Simulation summary

Formula  Space group  Functional  Mean atomic volume [Å3/atom]
IrSiTe  Pbca  r2SCAN+rVV10  19.0
Cd₁₅Ga₁₆GeO₁₆N₁₆  P1  HSE06 hybrid DFT  13.4
PtBe₁₂  I4/mmm  r2SCAN meta-GGA  8.4
Mg₄Mo₂O₉  C2/c  r2SCAN+U  10.7
Bi₂Sn₃Se₆  R-3m  r2SCAN+rVV10  27.9
Sr2LaV2O7  Cmcm  r2SCAN meta-GGA  12.6
AlV₂F₁₂  P2₁  r2SCAN+U+rVV10  11.6
FeNi₃Si₄  R3  r2SCAN meta-GGA  10.9